{"formula": "the reaction Al(CH3)3* → Al(CH3)2* + CH3* on Al/Ni-terminated NiAl(110) precovered with 5.3 CH3 per nm²", "case": "0.94 nm² cell", "xc": "r²SCAN+rVV10//rev-vdW-DF2", "remark": "the same calculation in rev-vdW-DF2 missed its lab check on clean surfaces' barriers; the saddle has no imaginary mode on a rigid slab", "forward activation barrier from the adsorbed reactant [eV]": 0.15, "E_TS − E(gas-phase reactant) [eV]": -0.98, "change in apparent activation energy relative to the clean surface, both measured from the gas phase [eV]": 0.04}
{"formula": "the reaction TiBr4* → TiBr3* + Br* on Si-terminated C54-TiSi2(111) precovered with 8.8 Br per nm²", "case": "1.36 nm² cell", "xc": "rev-vdW-DF2", "remark": "this method missed its lab check on clean surfaces' barriers; the surface itself rearranges; it may split as it lands; the layer has a lower arrangement that the search missed; the barrier may be too high, as the path starts above the reactants' lowest state; the layer rearranges into a higher form than its reference, and a lower one may exist; the search may have missed a lower arrangement of the layer; may include a further rebuilding of the surface; the layer is metastable; DFT didn't follow the whole path", "forward activation barrier from the adsorbed reactant [eV]": 2.68}